{"compound": "rhombohedral Ba4N2HI", "space_group": "R-3m", "method": "r²SCAN", "remark": "without LO-TO splitting", "top optical phonon [cm-1]": 714}
{"compound": "cubic Ba2IrZnO6", "space_group": "Fm-3m", "system": "+1% biaxial strain in the (001) plane", "method": "PET-OMat-S (machine-learned potential)", "remark": "not the ground state", "energy relative to the unstrained cell [meV/atom]": 1.281, "mean in-plane stress, positive in tension [GPa]": 1.444}
{"compound": "monoclinic Hf2TiO6", "space_group": "C2/m", "method": "PBEsol", "mean electron mass [m_e]": 1.70}
{"compound": "AgAlO2", "space_group": "Pna21", "system": "-3.6% biaxial strain in the (001) plane, other dimensions held", "method": "PBEsol", "remark": "doubtful", "static permittivity": 8.8}
{"compound": "tetragonal SrAg2GeP", "space_group": "I4mm", "method": "PBEsol", "remark": "without LO-TO splitting", "top optical phonon [cm-1]": 320}
{"compound": "VTi2Se6", "space_group": "R-3", "method": "r2SCAN+D3(BJ)", "density of states within about 0.2 eV of the Fermi level [states/eV per atom]": 0.417, "spin polarisation near the Fermi level [%]": 69.98, "largest spin moment on one atom [μB]": 1.406}
{"compound": "tetragonal AlHf4N4", "space_group": "I4/m", "system": "at 8 GPa", "method": "GAM", "density of states within about 0.2 eV of the Fermi level [states/eV per atom]": 0.447}
{"compound": "monoclinic ordered Al2Se1.5S1.5", "space_group": "Cm", "system": "+1% uniaxial strain along [001], other dimensions held", "method": "evGW0@PBEsol", "calculated smallest direct gap [eV]": 2.723}